First-principles data

monoclinic Li₄PdSnO₆ (lithium palladium tin oxide) (space group C2) by r2SCAN meta-GGA => distance between the nearest palladium and oxygen atoms 2.01 Å, distance between the nearest lithium and oxygen atoms 2.04 Å, distance between the nearest tin and oxygen atoms 2.07 Å
tetragonal UNi₂As₂ (uranium nickel arsenide) (space group P4/nmm) by r2SCAN meta-GGA => distance between the nearest nickel and arsenic atoms 2.33 Å, distance between the nearest uranium and nickel atoms 3.09 Å
tetragonal NbV₂Sn intermetallic (space group P4/mmm) by r2SCAN meta-GGA => distance between the nearest niobium and vanadium atoms 2.79 Å, distance between the nearest vanadium and tin atoms 2.79 Å
C18H14ClNO3 (space group P21) by r2SCAN+rVV10 => distance between the nearest carbon and hydrogen atoms 1.08 Å, distance between the nearest carbon and oxygen atoms 1.20 Å, distance between the nearest carbon and nitrogen atoms 1.37 Å, shortest C–C distance 1.38 Å, distance between the nearest carbon and chlorine atoms 1.73 Å
Li3PtSc3O8 (space group R-3m) by r2SCAN meta-GGA => distance between the nearest platinum and oxygen atoms 2.04 Å, distance between the nearest scandium and oxygen atoms 2.09 Å, distance between the nearest lithium and oxygen atoms 2.19 Å
tetragonal Sr₂LaMg intermetallic (space group P4mm) by r2SCAN meta-GGA => distance between the nearest lanthanum and magnesium atoms 3.42 Å, distance between the nearest strontium and magnesium atoms 3.64 Å, distance between the nearest strontium and lanthanum atoms 3.97 Å
cubic Zn₃P₂ (zinc phosphide) (space group Ia3̄) by r2SCAN meta-GGA => distance between the nearest zinc and phosphorus atoms 2.35 Å
AgInGa4Te8 (space group C2) by r2SCAN+rVV10 => distance between the nearest gallium and tellurium atoms 2.58 Å, distance between the nearest silver and tellurium atoms 2.75 Å, distance between the nearest indium and tellurium atoms 2.81 Å
Ca2PbUS6 (space group R3) by r2SCAN+rVV10 => distance between the nearest uranium and sulfur atoms 2.55 Å, distance between the nearest calcium and sulfur atoms 2.77 Å, distance between the nearest lead and sulfur atoms 2.82 Å
tetragonal Na₇O₂At₃ (space group I4/mmm) by r2SCAN meta-GGA => distance between the nearest sodium and oxygen atoms 2.26 Å, distance between the nearest sodium and astatine atoms 3.34 Å
tetragonal La₃MgAg₄ intermetallic (space group P4/mmm) by r2SCAN meta-GGA => shortest Ag–Ag distance 2.94 Å, distance between the nearest magnesium and silver atoms 2.97 Å, distance between the nearest lanthanum and silver atoms 3.28 Å
orthorhombic LaHfCu₁₀ intermetallic (space group Pmmm) by r2SCAN meta-GGA => shortest Cu–Cu distance 2.40 Å, distance between the nearest hafnium and copper atoms 2.73 Å, distance between the nearest lanthanum and copper atoms 2.94 Å